DFT results

r²SCAN run on Lu4SnC2P (space group No. 187) finished: formation enthalpy = -0.89 eV atom⁻¹